Within PBE, Mn2RhCoAs2 (Pm) is found to have a lattice parameter a of 6.258 angstrom, a lattice constant b of 3.625 angstrom, a cell length c of 11.00 angstrom and a conventional-cell β of 90.60 degrees.
Within GW (G0W0@r2SCAN), Sc2MgSiO6 (R-3) is found to have a computed smallest valence-to-conduction band gap at the same k-point of 7.326 eV.
Ru3WNbTa (P4mm) was studied in LDA, where its electronic DOS in a window of about ±0.2 eV centered on the Fermi energy equals 0.917 states/eV per atom.
VSe (P6_3/mmc) (+1.6% [1-100] uniaxial strain) was studied in r²SCAN (remark: not the ground state), where its electronic DOS in a window of about ±0.2 eV centered on the Fermi energy equals 0.090 states/eV per atom, its degree of spin polarisation around EF equals 33.59 %, its maximum site-projected spin moment equals 2.717 μ_B, its E_strained − E_unstrained equals 1.592 meV per atom and its uniaxial stress (+ tensile, − compressive) equals 1.657 GPa.
Within vdW-DF, In2Au3Pd2Ni2 (P1) (Cm-ordered) is found to have an electronic DOS in a window of about ±0.4 eV centered on the Fermi energy of 0.563 states/eV per atom.
Within PET-OMAD-S (machine-learned potential), Sn2Pb2STe3 (Pmmm) is found to have a Hill shear modulus of 22.11 GPa, a polycrystalline Young's modulus (Hill) of 57.16 GPa, a polycrystalline Poisson's ratio ν (Hill average) of 0.292, a longitudinal wave speed cL in a polycrystal of 3.223 km/s, a shear sound speed (polycrystalline) of 1.746 km/s and a ΘD (elastic) of 185.6 K.
LiCsTeBr4Cl2 (C2) was studied in PBEsol, where its electron effective mass equals 1.47 m0.
CaLaRu4Ge4 (P4/mmm) was studied in r²SCAN, where its volume per atom equals 18.5 Å³/atom.
PbSnSe2 (Amm2) (-1% uniaxial strain along [010]) was studied in r2SCAN+rVV10, where its computed electronic band gap equals 0.52 eV.
BiIn2Sb (P2_1/m) (+0.75% equibiaxial strain in (100)) was studied in r²SCAN (remark: doubtful: it relaxed to a cell whose proportions differ from the given one's by over 8%), where its electronic DOS in a window of about ±0.2 eV centered on the Fermi energy equals 0.293 states/eV per atom, its E_strained − E_unstrained equals 0.567 meV per atom and its mean in-plane normal stress in the tension-positive convention equals 0.267 GPa.
Within rVV10, SiSe2 (P-3m1) is found to have a computed smallest valence-to-conduction band gap at the same k-point of 0.993 eV.
Within r²SCAN, Ag3P11 (Cm) (at 1.5 GPa) is found to have a hole conductivity effective mass (directional harmonic mean) of 0.341 m0.